DFT results

At the r2SCAN+rVV10 level, Cs2 Hf1 Te6 (R32) shows a total magnetic moment per atom of 0.00 μ_B/atom.
According to r²SCAN, Cl6 La1 Rb3 (Fm-3m) has a mass per unit volume of 2.52 g/cm3, a decomposition energy (negative if stable) of 117 meV atom⁻¹ and a cohesive energy of 3.78 eV per atom.
According to r2SCAN+D4, Br4 P1 (Cm) has a total magnetic moment per atom of 0.00 μ_B/atom.
At the PBEsol level, Bi1 Na1 O6 V2 (I4mm) shows a mass per unit volume of 5.69 g/cm3.
According to r²SCAN, barium metasilicate (BaSiO3) (I-4) has a calculated energy gap of 4.51 eV.
According to r2SCAN+U, Al2 B1 O6 V1 (Pnma) has a mass per unit volume of 4.03 g/cm3 and a decomposition energy (negative if stable) of 9 meV atom⁻¹.
According to r²SCAN, Al1 Cu3 U2 (P6_3/mmc) (treated as non-magnetic) has a V/N of 16.2 Å3/atom.
At the PBEsol+DMFT at 600 K, paramagnetic level, Cl1 Cr1 Se1 (P3m1) (double counting: following, kelvin: 600) shows a calculated energy gap of the paramagnetic state from dynamical mean-field theory of 1.4 eV, a maximum persistent local magnetic moment along one axis in the paramagnetic state (DMFT) of 3.2 Bohr magnetons and a maximum root-mean-square z component of the instantaneous local moment in DMFT of 3.44 Bohr magnetons.
At the diffusion Monte Carlo on cohesion (with LDA's fixed nodes) level, Ba1 N2 Zr1 (P4/nmm) shows a cohesive energy E_coh from diffusion quantum Monte Carlo of 5.93 eV per atom.
According to r²SCAN, Hg1 Nb2 Sb1 Ti4 (Pmmm) has a mass per unit volume of 8.15 g/cm3, a decomposition energy (negative if stable) of 51 meV atom⁻¹, a cohesive energy of 4.54 eV per atom and a D(E_F) of 1.10 per eV per atom.
According to a learned potential, on a structure that the potential relaxed and DFT didn't, Li14N5 (C2) has a V_MLIP (MLIP-relaxed geometry, not DFT-relaxed) of 11.58 Å3/atom, a formation energy from a machine-learning potential on its own relaxed structure without DFT relaxation of -0.383 eV per atom and a ΔE_MLIP vs. competing phases (MLIP-relaxed, not DFT-relaxed) of 57 meV atom⁻¹.
At the r2SCAN+rVV10 level, Ca1 Cl5 Cs1 Zn1 (C2/c) shows a total magnetic moment per atom of 0.00 μ_B/atom.
At the r²SCAN level, vanadium ditelluride (VTe2) (C2/m) shows a calculated energy gap of 0.00 eV.
At the r²SCAN level, Sc2 Si2 Y1 (P4_2/mnm) (remark: the magnetic order is undecided) shows a total magnetic moment per atom of 0.12 μ_B/atom.
According to r2SCAN+rVV10, Br1 I1 Si1 Y2 (P3m1) (gap: HSE06, wavelength: 1310, thickness: 500) has a calculated Kane parameter E_p for the transition across the lowest direct bandgap of 1.42 eV.
At the r²SCAN level, Co1 Gd1 In5 (P4/mmm) shows a mass per unit volume of 8.45 g/cm3, a decomposition energy (negative if stable) of 3 meV atom⁻¹, a cohesive energy of 3.27 eV per atom and a D(E_F) of 0.33 per eV per atom.